We ran PBE0-D3(BJ)//ωB97X-D3(BJ) on the gas-phase dissociative electron attachment e⁻ + GaCl2(dmp) → GaCl2 + dmp⁻ (dmp: 3-dimethylaminopropyl) (remark: not checked against measurements) and found that its thermochemical threshold at 0 K is 4.14 eV.
When the gas-phase dissociative ionization e⁻ + NClBr → NBr⁺ + Cl + 2 e⁻ is calculated with CCSD(T)//ωB97X-D3(BJ) (remark: not checked against measurements), the thermochemical threshold at 0 K is 12.34 eV.
We ran CCSD(T)//ωB97X-D3(BJ) on the capture of a free electron by vapor-phase MgI(OH) with dissociation to MgI⁻ + OH (remark: not checked against measurements) and found that its thermochemical threshold at 0 K is 2.91 eV.
When the gas-phase dissociative ionization e⁻ + HMe-amd → Me-amd⁺ (rearranged) + H + 2 e⁻ (parent molecule: N,N'-dimethylacetamidine) is calculated with ωB97M-V//ωB97X-D3(BJ), the thermochemical threshold at 0 K is 12.21 eV.
We ran B2GP-PLYP-D3(BJ)//ωB97X-D3(BJ) on the gas-phase dissociative ionization e⁻ + W(OMe)3 → W(OMe)2⁺ + OCH3 + 2 e⁻ (remark: not checked against measurements) and found that its thermochemical threshold at 0 K is 10.19 eV.
We ran PBE0-D3(BJ)//ωB97X-D3(BJ) on H-atom loss on electron ionization of gaseous BH2(OH) (products: BH(OH)⁺ + H + 2 e⁻) (remark: not checked against measurements) and found that its thermochemical threshold at 0 K is 11.33 eV.
When the gas-phase dissociative electron attachment e⁻ + WEtF5 → WEtF4⁻ + F is calculated with PBE0-D3(BJ)//ωB97X-D3(BJ) (remark: not checked against measurements), the thermochemical threshold at 0 K is 2.40 eV.
We ran r²SCAN-D4//ωB97X-D3(BJ) on the gas-phase dissociative ionization e⁻ + SiBr(NMe2)2 → Si(NMe2)2 + Br⁺ + 2 e⁻ (remark: not checked against measurements) and found that its thermochemical threshold at 0 K is 14.34 eV.
When the gas-phase dissociative electron attachment e⁻ + Si(nPr)Cl3 → SiCl3 + nPr⁻ is calculated with r²SCAN-D4//ωB97X-D3(BJ) (remark: not checked against measurements), the thermochemical threshold at 0 K is 3.74 eV.
When O-atom loss on electron ionization of gaseous HfO(OH)2 (products: Hf(OH)2⁺ + O + 2 e⁻) is calculated with PBE0-D3(BJ)//ωB97X-D3(BJ) (remark: not checked against measurements), the thermochemical threshold at 0 K is 13.27 eV.
When the gas-phase ion-pair formation e⁻ + Ru(EtCp)Me(CO)2 → Ru(EtCp)Me(CO)⁻ + CO⁺ + e⁻ is calculated with B2GP-PLYP-D3(BJ)//ωB97X-D3(BJ) (remark: not checked against measurements), the thermochemical threshold at 0 K is 14.98 eV.
We ran ωB97M-V//ωB97X-D3(BJ) on the gas-phase ion-pair formation e⁻ + PH2(tBu) → PH(tBu)⁺ (rearranged) + H⁻ + e⁻ (remark: not checked against measurements) and found that its thermochemical threshold at 0 K is 9.40 eV.
We ran PBE0-D3(BJ)//ωB97X-D3(BJ) on the gas-phase dissociative electron attachment e⁻ + HfCl2(OEt) → HfCl2⁻ + OEt (remark: not checked against measurements; a structure keeps a stray imaginary mode) and found that its thermochemical threshold at 0 K is 3.90 eV.
When the gas-phase dissociative electron attachment e⁻ + AlH3(NH3) → AlH2(NH3) + H⁻ is calculated with PBE0-D3(BJ)//ωB97X-D3(BJ) (remark: not checked against measurements), the thermochemical threshold at 0 K is 2.94 eV.
When the gas-phase ion-pair formation e⁻ + BF3(OMe2) → BF3⁻ + Me2O⁺ + e⁻ is calculated with B2GP-PLYP-D3(BJ)//ωB97X-D3(BJ) (remark: not checked against measurements), the thermochemical threshold at 0 K is 10.99 eV.
When the gas-phase ion-pair dissociation e⁻ + SiH2ClI → SiHClI⁺ + H⁻ + e⁻ is calculated with ωB97M-V//ωB97X-D3(BJ) (remark: not checked against measurements), the thermochemical threshold at 0 K is 10.53 eV.